{"compound": "tetragonal NaInSe2", "space_group": "I4/mcm", "system": "element: Na", "method": "PBEsol, harmonic", "DFT-PBEsol per-axis ⟨u²⟩^(1/2) of Na at T = 298 K [Å]": 0.218}